{"compound": "W3Se2Te4", "space_group": "P3m1", "method": "r2SCAN+rVV10", "ΔH_f [eV atom⁻¹]": -0.2}